monoclinic Al<sub>2</sub>Cu<sub>2</sub>TeS<sub>3</sub> [C2]
functional: DFT (r2SCAN)
remark: signs depend on the cell's orientation
electro-optic tensor element r<sub>22</sub>: 0.88 pm/V
electro-optic tensor element r<sub>63</sub>: 0.84 pm/V
electro-optic tensor element r<sub>52</sub>: 0.59 pm/V
electro-optic tensor element r<sub>43</sub>: 0.57 pm/V
electro-optic tensor element r<sub>61</sub>: 0.52 pm/V
electro-optic tensor element r<sub>41</sub>: 0.50 pm/V

orthorhombic Mg<sub>4</sub>Te<sub>3</sub>S [Pmn2<sub>1</sub>]
functional: r2SCAN and r2SCAN+rVV10
remark: signs depend on the cell's orientation
electro-optic tensor element r<sub>33</sub>: -0.44 pm/V
electro-optic tensor element r<sub>51</sub>: -0.25 pm/V
electro-optic tensor element r<sub>42</sub>: -0.24 pm/V
electro-optic tensor element r<sub>23</sub>: -0.23 pm/V
electro-optic tensor element r<sub>13</sub>: -0.17 pm/V

SrAl2SiO3N2 [P212121]
functional: DFT (r2SCAN)
remark: signs depend on the cell's orientation
electro-optic tensor element r<sub>41</sub>: 0.28 pm/V
electro-optic tensor element r<sub>63</sub>: 0.19 pm/V

wurtzite GeSi [P6<sub>3</sub>mc]
functional: DFT (r2SCAN)
remark: signs depend on the cell's orientation
electro-optic tensor element r<sub>33</sub>: -0.07 pm/V
electro-optic tensor element r<sub>13</sub>: -0.05 pm/V
electro-optic tensor element r<sub>51</sub>: -0.04 pm/V